We ran PBE0-D3(BJ) on gaseous B(SiMe3)Cl2 and found that its coordination bond length B-Si, central atom to ligand is 2.026 Å, its coordination bond length B-Cl, central atom to ligand is 1.751 Å, its intrinsic atomic orbital charge on the central B is -0.07 e and its Bader charge of the central B atom is 0.77 e. When gaseous B(SiH3)3 is calculated with PBE0-D3(BJ), the coordination bond length B-Si, central atom to ligand is 1.998 Å, the intrinsic atomic orbital charge on the central B is -0.46 e and the Bader charge of the central B atom is -1.71 e. When gaseous B(SiCl3)Cl2 is calculated with PBE0-D3(BJ), the coordination bond length B-Si, central atom to ligand is 2.015 Å, the coordination bond length B-Cl, central atom to ligand is 1.733 Å, the intrinsic atomic orbital charge on the central B is -0.10 e and the Bader charge of the central B atom is 0.86 e.